Computed values

DFT-PBE run on HfNb₂CN₂ (space group I4mm), on the lattice of TiNb2CN2 finished: mean distance to the nearest neighbour = 2.151 Å, mean distance from the Hf site to its 6 nearest neighbours = 2.189 Å
DFT-PBE run on K3P (space group P63/mmc) finished: elastic constant C33 = 32.31 GPa, elastic constant C44 = 5.10 GPa, Poisson's ratio (Hill average) = 0.312, longitudinal speed of sound in a polycrystal = 3.611 km/s, transverse speed of sound in a polycrystal = 1.887 km/s, elastic Debye temperature = 190.1 K
DFT-PBEsol run on ordered Hf₀.₅Ti₀.₅N (space group P4/mmm), +0.8% uniaxial strain along [110] (remark: without LO-TO splitting) finished: highest zone-center phonon frequency = 582 cm-1
SevenNet-l3i5+D3(BJ) (machine-learned potential) run on HgZnSe2 (space group P63mc) finished: shear modulus (Hill average) = 14.50 GPa, Young's modulus (Hill average) = 39.84 GPa, elastic constant C11 = 68.12 GPa, elastic constant C12 = 44.06 GPa, elastic constant C13 = 38.25 GPa, elastic constant C33 = 99.20 GPa
DFT-PBEsol run on BVO₄ (space group I4̄), -0.8% uniaxial strain along [110] finished: lattice constant a = 4.959 Å, lattice constant c = 7.276 Å, density = 2.334 g/cm³, mean distance to the nearest neighbour = 1.501 Å, shortest distance from O to its first shell of neighbours = 1.460 Å, longest distance from O to its first shell of neighbours = 1.460 Å
DFT-PBE run on Ti₂ZnSn (space group Pmmm), at 6 GPa finished: density of states within about 0.2 eV of the Fermi level = 0.721 states/eV per atom, mean Fermi velocity = 3.352 10⁵ m/s
DFT-PBE run on PtMn₃ (space group Pm3̄m) finished: net magnetic moment = 0.53 μB/atom
DFT-r2SCAN run on Pb₄C₃Ge (space group P4̄3m) finished: formation energy = 1.23 eV/atom
PBE+D3(BJ) run on Mo3ReS8 (space group Pmm2) finished: longest distance from S to its first shell of neighbours = 2.440 Å
DFT (LDA) run on CuAlTe₂ (space group P3m1), +1% biaxial strain in the (0001) plane, other dimensions held (remark: without LO-TO splitting) finished: highest zone-center phonon frequency = 341 cm-1
WC run on MoMnB₈ (space group P2/m) (remark: doubtful: it includes the strain energy of another functional's geometry) finished: formation energy = -0.28 eV/atom
DFT-PBEsol run on ZnHfO₃ (space group R3c), +4.5% shear strain between [11-20] and [0001] finished: mean electron effective mass = 0.39 m_e
DFT-PBEsol run on ZrTi₂FeNi₂ (space group P2₁/m), -1% biaxial strain in the (001) plane finished: density of states within about 0.4 eV of the Fermi level = 0.745 states/eV per atom, energy relative to the unstrained cell = 2.438 meV/atom, mean in-plane stress, positive in tension = -2.536 GPa
r2SCAN+D3(BJ) run on chalcopyrite ZnGeP2 (space group I-42d) finished: mean electron effective mass = 0.36 m_e
DFT-PBE run on HfS₂ (space group P2₁/c) finished: shortest distance from Hf to another atom = 2.486 Å
HSE06@PBE run on Ga₅AlN₆ (space group P31m), +4.5% biaxial strain in the (0001) plane finished: calculated smallest direct gap = 2.875 eV
DFT-PBE run on SrCa₂F₆ (space group P3̄m1) finished: calculated smallest direct gap = 7.032 eV
DFT (LDA) run on Sr2TiBiO6 (space group P4/mmm) finished: volume = 13.4 Å³/atom
DFT-PBE run on InCu7O4 (space group C2/m), +3.6% biaxial strain in the (001) plane finished: lattice constant a = 6.680 Å, lattice constant b = 6.294 Å, lattice constant c = 8.677 Å, density = 5.752 g/cm³, mean distance to the nearest neighbour = 1.922 Å, shortest distance from O to its first shell of neighbours = 1.852 Å
HSE06@PBE run on SnSi₂ (space group I4̄m2) finished: calculated smallest direct gap = 0.759 eV
DFT (LDA) run on SnS, atomically thin sheet finished: calculated smallest direct gap = 1.284 eV
PET-MAD-S 1.6 (machine-learned potential) run on Nb4AsP3 (space group Cc), Cc order with 50% unlike pairs finished: formation energy = -1.02 eV/atom
DFT-PBE run on Ni2NH (space group P-4m2), at 8 GPa (remark: doubtful) finished: density of states within about 0.2 eV of the Fermi level = 0.289 states/eV per atom
DFT-PBE run on Hf2GeSiO8 (space group I-4), +3% biaxial strain in the (110) plane (remark: doubtful) finished: energy relative to the unstrained cell = 19.55 meV/atom